AlCu2BS4 (I-4), +0.8% biaxial strain parallel to (001) | HISS (remark: without LO-TO splitting) | highest phonon wavenumber at q = 0 (without LO–TO splitting): 662 cm-1
BiAs3S2Te4 (R3m), on the lattice of BiSb3S2Te4 | rVV10 (remark: without LO-TO splitting) | highest phonon wavenumber at q = 0 (without LO–TO splitting): 199 cm-1
AlGa2AuSc3Ge2 (Amm2) | DFT-PBEsol | electrical resistivity at 300 K: 81.9 μΩ-cm
half-Heusler SnPtZr | PET-OMAD-S (machine-learned potential) | aggregate compressional wave velocity V_P: 4.493 km s⁻¹ | polycrystalline transverse sound velocity: 2.400 km s⁻¹ | Debye characteristic temperature from elastic data: 288.5 K
TaCu3S3Te (R3m), +3.38% shear, axes [0001] and [1-100] | DFT-HSE06 | average nearest-neighbor distance ⟨d_NN⟩: 2.358 Å | shortest bond length from Cu to its first coordination sphere: 2.339 Å | maximum distance from Cu to its first-shell neighbors: 2.888 Å
Zn3Cd (Pm-3m) | DFT-r2SCAN | V/N: 16.3 Å^3/atom
CdAuNiSr (R3m), +3% biaxial strain parallel to (11-20) | SevenNet-l3i5 (machine-learned potential) | strain energy: 8.973 meV/atom | average of the two in-plane principal stresses (tension taken as positive): 1.921 GPa
α-SnS, -1.5% axial strain in the [010] direction | PET-MAD-S 1.6 (machine-learned potential) (remark: without LO-TO splitting) | highest phonon wavenumber at q = 0 (without LO–TO splitting): 278 cm-1
HfPdGe (F-43m) | PET-OMat-S (machine-learned potential) | polycrystalline shear modulus in the Voigt-Reuss-Hill approximation: 53.54 GPa | isotropic Young's modulus in the Voigt–Reuss–Hill (VRH) scheme: 141.1 GPa | C11: 178.1 GPa | C12: 104.9 GPa | C44: 69.09 GPa | ν_VRH: 0.318
Hg3MgTe4 (P-43m) | DFT-r2SCAN | volumetric mass density: 6.730 g/cm³ | average nearest-neighbor distance ⟨d_NN⟩: 2.819 Å | unit cell dimension a: 6.545 Å | mean separation ⟨d⟩ between mercury and its 4 closest neighbors: 2.845 Å | mean separation ⟨d⟩ between magnesium and its 4 closest neighbors: 2.803 Å
CaLu2Ru (P4/mmm) | DFT-PBEsol | E_f: -0.23 eV atom⁻¹
CuMgNaF6 (P312) | DFT-HSE06 | E_f: -2.58 eV atom⁻¹